Task: estimate the HSE06 result for Si on Al's site next to Si on Al's site in θ-Al2O3 (C2/m) (in its lowest form at each charge) (remark: the pair may not be bound; its two charges lie on unlike sites or axes; not checked against measurements).
Answer: transition level above the valence band top at a hydrostatic volume change of -1.5% (+2/0) 5.295 eV, transition level above the valence band top at a hydrostatic volume change of +1.5% (+2/0) 5.275 eV, transition level above the valence band top at -2% biaxial strain in the (001) plane (+2/0) 5.227 eV, transition level above the valence band top at +2% biaxial strain in the (001) plane (+2/0) 5.343 eV, transition level above the valence band top at -1% strain under uniaxial stress along [100] (+2/0) 5.317 eV and transition level above the valence band top at +1% strain under uniaxial stress along [100] (+2/0) 5.253 eV

Task: estimate the r2SCAN result for a Ga atom (bonded to 5 O at 1.84 to 2.27 Å) in amorphous InGaZnO_x (In/Ga/Zn molar ratio 3/2/1) (defect-free, melt-quenched sample 4) (remark: such values missed their lab check; a learned potential made the glass).
Answer: quadrupole coupling C_Q of ⁷¹Ga 16.3 MHz and field-gradient asymmetry η 0.29

Q: What does RPBE on r2SCAN geometries give for Pd on Cu's site in amorphous Cu50Zr50 (mean over sites) (remark: not checked against measurements; a learned potential made the glass; some hops end in hardly any well; sites were chosen for an easy hop of the host's atom)?
A: The barrier to hop into a neighbouring Cu vacancy is 0.70 eV.

Task: estimate the DD-PBE0 on HSE06 geometries result for a nearest-neighbor Cl_O–Ga_Zr pair in monoclinic zirconium(IV) oxide (charge +1, spin 1/2, on the O site with 3 Zr at a mean 2.09 Å, about C1 symmetry, nucleus: O with 3 Zr at 2.10 to 2.18 Å and 1 O at 2.26 Å, 2.26 Å from the atom with the most spin) (remark: this charge is never the stable one).
Answer: isotropic ¹⁷O hyperfine coupling a -48.1 MHz, axial ¹⁷O hyperfine coupling b (A∥ = a + 2b) -51.3 MHz, quadrupole coupling eQVzz/h of ¹⁷O -4.65 MHz and net spin on the atom (in its Voronoi cell) 0.315 electrons